DFT results

Formula & Space group & Case & Method & Remark & Result \\
\hline
ordered Sn₀.₄Si₀.₆ & Cm & +2% biaxial strain in the (001) plane, other dimensions held & r2SCAN meta-GGA & - & mean nearest-neighbour (NN) spacing 2.515 angstrom; smallest first-neighbour distance of silicon 2.407 angstrom; maximum first-shell bond length around silicon 2.652 angstrom \\
Sc₃In₂AlN₆ & C2/m & +3% biaxial strain in the (001) plane, other dimensions held & DFT (PBE) & - & mean nearest-neighbour (NN) spacing 2.217 angstrom; smallest first-neighbour distance of indium 2.322 angstrom; maximum first-shell bond length around indium 2.410 angstrom \\
AgRu3 & Pm-3m & on the lattice of Ru3Rh & DFT (PBEsol) & - & mean nearest-neighbour (NN) spacing 2.665 angstrom; mean Ag-site bond distance (CN = 12) 2.665 angstrom \\
ordered CdTe₀.₅Se₀.₅ & P4̄m2 & -4.5% biaxial strain in the (001) plane, other dimensions held & DFT (PBE) & - & mean nearest-neighbour (NN) spacing 2.654 angstrom; smallest first-neighbour distance of tellurium 2.750 angstrom; maximum first-shell bond length around tellurium 2.750 angstrom \\
ordered In₀.₂₅Ga₀.₇₅Te & P3m1 & +1.5% uniaxial strain along [1-100], other dimensions held & PBE+D3(BJ) & - & mean nearest-neighbour (NN) spacing 2.635 angstrom; smallest first-neighbour distance of gallium 2.448 angstrom; maximum first-shell bond length around gallium 2.720 angstrom \\
ordered Hf₀.₇₅Ti₀.₂₅O₂ & Amm2 & on the lattice of Hf3ZrO8 & DFT (PBEsol) & - & mean nearest-neighbour (NN) spacing 2.008 angstrom; mean Ti-site bond distance (CN = 4) 1.971 angstrom \\
ordered In₀.₅Al₀.₅As₀.₅Sb₀.₅ & Pmm2 & +3% biaxial strain in the (100) plane, other dimensions held & DFT (PBE) & - & mean nearest-neighbour (NN) spacing 2.690 angstrom; smallest first-neighbour distance of arsenic 2.574 angstrom; maximum first-shell bond length around arsenic 2.747 angstrom \\
thortveitite-type Mg2As2O7 & C2/m & +2% biaxial strain in the (001) plane, other dimensions held & DFT (PBE) & - & mean nearest-neighbour (NN) spacing 1.790 angstrom; smallest first-neighbour distance of magnesium 2.114 angstrom; maximum first-shell bond length around magnesium 2.271 angstrom \\
ZrSeTe & - & two-dimensional crystal, +2% uniaxial strain in its plane, at right angles to a shortest lattice vector, other dimensions held & DFT (PBEsol) & - & mean nearest-neighbour (NN) spacing 2.737 angstrom; thickness d from the bottommost to the topmost atom 3.343 angstrom; smallest first-neighbour distance of tellurium 2.900 angstrom; maximum first-shell bond length around tellurium 2.907 angstrom \\
Li4AgF5 & C2/m & +1.5% biaxial strain in the (001) plane, other dimensions held & DFT (PBEsol) & - & mean nearest-neighbour (NN) spacing 2.010 angstrom; smallest first-neighbour distance of lithium 1.922 angstrom; maximum first-shell bond length around lithium 2.101 angstrom \\
K2PtC2 & P-3m1 & +5.4% shear strain between [11-20] and [1-100] & DFT (PBE) & - & mean nearest-neighbour (NN) spacing 2.112 angstrom; smallest first-neighbour distance of platinum 1.972 angstrom; maximum first-shell bond length around platinum 1.972 angstrom \\
GaS (gallium monosulfide) & Fm3̄m & on the lattice of GaSe & DFT (PBE) & - & mean nearest-neighbour (NN) spacing 2.763 angstrom; mean S-site bond distance (CN = 6) 2.763 angstrom \\
NaInClI & P4/mmm & on the lattice of NaLiClI & DFT (PBEsol) & - & mean nearest-neighbour (NN) spacing 2.855 angstrom; mean In-site bond distance (CN = 6) 2.914 angstrom \\
TiSi₃O₈ & Immm & on the lattice of SnSi3O8 & r2SCAN meta-GGA & - & mean nearest-neighbour (NN) spacing 1.810 angstrom; mean Ti-site bond distance (CN = 6) 1.949 angstrom \\
tetragonal BaO2 & I4/mmm & +3.6% shear strain between [001] and [100] & DFT (PBE) & - & mean nearest-neighbour (NN) spacing 1.903 angstrom; smallest first-neighbour distance of oxygen 1.499 angstrom; maximum first-shell bond length around oxygen 1.499 angstrom \\
Ca₂FeMoO₆ double perovskite & - & +3% biaxial strain in the (010) plane, other dimensions held & DFT (PBEsol) & doubtful & mean nearest-neighbour (NN) spacing 2.042 angstrom; smallest first-neighbour distance of oxygen 1.948 angstrom; maximum first-shell bond length around oxygen 1.981 angstrom \\